A calcium-for-magnesium substitution (Ca_{Mg}) in magnesium cadmium telluride (Mg3CdTe4) (space group P-43m) (ordered compound, μi set to the pure elements) was studied in HSE06 (remark: not checked against measurements), where its formation energy with Fermi level in mid gap equals -0.81 eV, its most stable charge with Fermi level in mid gap equals 0.00 e and its formation energy with Fermi level at valence band top (charge 0) equals -0.81 eV.

Within r2SCAN with HSE06 band edges, a strontium-for-aluminum substitution (Sr_{Al}) in zinc-blende aluminium phosphide (space group F-43m) (μi = μi(pure element) for every species) (remark: not converged with the cell's size; not checked against measurements) is found to have a formation energy with Fermi level in mid gap of 2.03 eV and a most stable charge with Fermi level in mid gap of -1 e.

A cadmium-for-lead substitution (Cd_{Pb}) in macedonite (lead titanium oxide) (μi = μi(pure element) for every species) was studied in r2SCAN with HSE06 band edges (remark: not checked against measurements), where its formation energy with Fermi level in mid gap equals 0.58 eV and its most stable charge with Fermi level in mid gap equals 0.00 e.

Rh on Al's site in Ga7AlAs8 (space group F-43m) (an ordered alloy, with the pure elements as reservoirs) was studied in rev-vdW-DF2 with HSE06 band edges (remark: a lower state may be missing; not checked against measurements), where its formation energy with Fermi level in mid gap equals 2.12 eV and its most stable charge with Fermi level in mid gap equals 0.00 e.

Within HSE06, a germanium-for-indium substitution (Ge_{In}) in indium aluminum phosphide (InAl3P4) (space group P-43m) (ordered compound, μi set to the pure elements) (remark: not checked against measurements) is found to have a formation energy with Fermi level in mid gap of 0.59 eV, a most stable charge with Fermi level in mid gap of 1 e, a formation energy with Fermi level at valence band top (charge +1) of -0.61 eV and a formation energy with Fermi level at valence band top (charge 0) of 1.53 eV.

I on Se's site in rock-salt PbSe (space group Fm-3m) (with the pure elements as reservoirs) was studied in r2SCAN+rVV10 with HSE06 band edges (remark: not checked against measurements), where its formation energy with Fermi level in mid gap equals 0.31 eV and its most stable charge with Fermi level in mid gap equals 1 e.

A zirconium-for-aluminum substitution (Zr_{Al}) in gallium aluminum phosphide (Ga3AlP4) (space group P-43m) (ordered compound, μi set to the pure elements) was studied in r2SCAN with HSE06 band edges (remark: not checked against measurements), where its formation energy with Fermi level in mid gap equals 1.01 eV and its most stable charge with Fermi level in mid gap equals 1 e.

Interstitial potassium (K_{i}) in gallium aluminum nitride (GaAl7N8) (space group Cm) (ordered compound, μi set to the pure elements) was studied in r2SCAN with HSE06 band edges (remark: a lower state may be missing; not checked against measurements), where its formation energy with Fermi level in mid gap equals 8.15 eV and its most stable charge with Fermi level in mid gap equals 1 e.

An iron-for-yttrium substitution (Fe_{Y}) in bixbyite yttrium(III) oxide (Wyckoff site 8a, coordination number 6 with O ligands, mean distance 2.28 Å, each chemical potential equal to the energy per atom of the pure element) was studied in rev-vdW-DF2 with HSE06 band edges (remark: not checked against measurements), where its formation energy with Fermi level in mid gap equals 6.91 eV and its most stable charge with Fermi level in mid gap equals 0.00 e.

A strontium-for-zinc substitution (Sr_{Zn}) in magnesium zinc selenide (MgZn3Se4) (space group P-43m) (ordered compound, μi set to the pure elements) was studied in HSE06 (remark: not checked against measurements), where its formation energy with Fermi level in mid gap equals -1.21 eV, its most stable charge with Fermi level in mid gap equals 0.00 e and its formation energy with Fermi level at valence band top (charge 0) equals -1.21 eV.

Within r2SCAN+rVV10 with HSE06 band edges, a vanadium-for-germanium substitution in orthorhombic germanium monoselenide (μi = μi(pure element) for every species) (remark: not checked against measurements) is found to have a formation energy with Fermi level in mid gap of -0.65 eV and a most stable charge with Fermi level in mid gap of 0.00 e.

Within HSE06, Nb on Mg's site in MgZn7Se8 (space group F-43m) (an ordered alloy, with the pure elements as reservoirs) (remark: a hybrid suits this metal reservoir poorly; not checked against measurements) is found to have a formation energy with Fermi level in mid gap of 2.35 eV, a most stable charge with Fermi level in mid gap of 1 e, a formation energy with Fermi level at valence band top (charge +3) of 0.51 eV, a formation energy with Fermi level at valence band top (charge +2) of 0.55 eV, a formation energy with Fermi level at valence band top (charge +1) of 1.10 eV and a formation energy with Fermi level at valence band top (charge 0) of 3.49 eV.